crystal	symmetry	case	theory	remark	result
TbTeBr	Pmmn	interstitial H	r2SCAN+rVV10, against HSE06's band edges	4f levels left out	deepest defect transition level, from the nearer of the VBM and CBM 0.71 eV; donor ionisation energy (E_C − E_D) 1.24 eV; acceptor ionization energy 0.71 eV; defect formation energy of interstitial hydrogen in the +1 charge state for E_F at the top of the valence band 1.14 eV
AgIr₇Co₂₄Sc₁₆	C2/m	-	r2SCAN	-	shear modulus of elasticity 57 GPa; modulus of elasticity 153 GPa
hexagonal GeSb₄Te₇	-	-	r2SCAN+rVV10	-	bulk elastic modulus 34 GPa
LaFe2Al2B	P4/mmm	-	r2SCAN	-	bulk elastic modulus 98 GPa